Simulation summary

Crystal & System & Theory & Remark & γ$_{surf}$ (mean of both faces) [J/m²] & Energy above the bulk monoclinic (P21/c) polymorph [meV per cation] & Magnitude of the vacuum potential step across the slab [eV] \\
\hline
a free-standing (100) film of 4 cation layers cut from antipolar orthorhombic (Pbca) Hf0.5Zr0.5O2 & indexed on a 10.0 × 5.2 × 5.1 Å cell, Hf and Zr in alternate planes, bare & HSE06 on r2SCAN+rVV10 geometries & not checked against measurements; it may have no barrier to the lower form; only metastable & 1.84 & 815.5 & 0.00 \\